DFT results

Ti2RuCoSi2 (Pmn21), (100) surface, 5.7 Å film; HSE06; density of states within about 0.2 eV of the Fermi level: 0.308 states/eV per atom
Ti2IrO5 (C2/m), (001) surface, 9.7 Å film; HSE06 (remark: doubtful: it includes the strain energy of another functional's geometry); surface energy: 0.86 J/m2